Calculated properties

Task: estimate the HSE06-D3(BJ)//r²SCAN+rVV10 result for the reaction O-H* + GaMe3 → O-GaMe2* + CH4 (first ligand exchange) on a-InGaZnO<sub>4</sub> surface with an areal OH density of 6.9 × 10¹⁴ cm⁻² (cell area 1.16 nm²) (remark: one patch of a glass that a learned potential made).
Answer: calculated thin-slab band gap with surface states for the starting surface 3.01 eV, slab HOMO energy vs. vacuum before reaction -6.69 eV, energy of the slab's lowest unoccupied state relative to the vacuum level before reaction -3.68 eV, calculated thin-slab band gap including surface states at the transition state 2.96 eV, calculated E<sub>gap</sub> (thin slab, incl. surface states, after reaction, any gas product removed) 2.97 eV and highest occupied orbital energy E<sub>HOMO</sub> of the reacted slab (vacuum level at zero, any gaseous product desorbed) -6.83 eV

Q: What does hybrid DFT (HSE06) give for a near-interface Si vacancy in an a-SiO<sub>2</sub>/a-InGaZnO<sub>4</sub> stack (d<sub>int</sub> = 1.8 Å (in a-SiO<sub>2</sub>, from interface #1)) (remark: one site in one model; a metastable level; includes a wider rearrangement of the stack; this method missed its lab check)?
A: The defect level (0/-1) above E<sub>V</sub> of a-InGaZnO<sub>4</sub> is 2.27 eV.

Task: estimate the DFT (PBEsol) result for the band of the antisymmetric Hf-O stretch of O bonded to two Al and Hf (mixed with the bend of OH bonded to two Al; skeletal bend at Al bonded to six O; the lower in wavenumber of 2 such; one mode per cell) at the reacting site after the step O-H* + (O)2HfCl2* → (O)3HfCl* + HCl (earlier: HfCl4 binds at O-H and loses Cl as HCl, then the grafted group loses Cl as HCl to another O-H) on hydroxylated α-Al<sub>2</sub>O<sub>3</sub>(0001) (15.3 bridging OH/nm²) (1.4 nm² surface cell) (remark: not checked against measurements; the product may have lower forms; less sure, as it couples to atoms that were held; rough, from few k-points).
Answer: IR intensity per cell summed over both in-plane directions 370 km/mol

Task: estimate the r²SCAN+rVV10 result for one Na atom on free-standing pristine graphene sheet under 4% biaxial tension (at its final position after adsorption) (remark: this method missed its lab check).
Answer: magnitude of z relative to the sheet midplane 2.18 angstrom

Q: What does harmonic transition-state theory on RPBE//rev-vdW-DF2 give for the reaction HCOOH* → CHOH* + O* on Ir(211) precovered with 1.6 (Cp) per nm² (1.82 nm² cell) (remark: any barrier to entering the layer is left out)?
A: The log10(reaction probability per collision from the gas) at 300 °C, site blocking by the layer ignored is -7.3.

Q: What does r²SCAN ΔSCF give for the metal atom (of those within 4 Å) whose 1s level changes most at interstitial H (charge +1) in amorphous In-Ga-O with In:Ga = 3:1 (remark: not checked against measurements; a learned potential made the glass; without the cell's charged background, about 0.2 eV higher per unit of positive charge; some sites include a lasting rearrangement of the glass)?
A: The mean In 3d core-level binding-energy shift over 25 In sites (relative to the In mean in the defect-free film) is 0.19 eV, the lowest shift in In 3d core-electron binding energy (ΔCEBE) among 25 indium sites, measured from the indium mean in the defect-free film is -0.44 eV, the ΔBE(In 3d) relative to the In mean in the defect-free film (max of 25 In sites) is 0.75 eV, the mean In 3d binding energy of the 8 sites bound to 5 O minus that of all In atoms in the defect-free film is 0.25 eV and the mean In 3d binding energy of the 15 sites bound to 6 O minus that of all In atoms in the defect-free film is 0.13 eV.

Task: estimate the RPBE//rev-vdW-DF2 result for Si<sub>2</sub>H<sub>6</sub>/RhSi(011) (MnP-type, b < a < c setting, Si-terminated) with 12.6 Si/nm² preadsorbed (supercell area of 1.58 nm²) (remark: the same calculation in rev-vdW-DF2 missed its lab check on clean surfaces; an adsorbed state may be short-lived; the search may have missed a lower arrangement of the layer; the clean surface was searched harder than the layer; it binds differently on the clean surface).
Answer: adsorption energy difference from the bare surface (positive if weaker) 0.15 eV

Task: estimate the HSE06 (relaxed in HSE06) result for a substitutional fluorine impurity (F_O) in amorphous In-Ga-Zn-O of composition In:Ga:Zn = 4:1:1 (original O-site coordination: 1 Zn + 3 In at 2.02, 2.16, 2.16 and 2.39 Å, respectively) (remark: a learned potential made the glass; not checked against measurements; one site in one model).
Answer: Fermi level, counted upwards from the conduction band minimum, at which the ion takes two electrons and parts into a neutral O vacancy and a distant ion (charge +1) 0.79 eV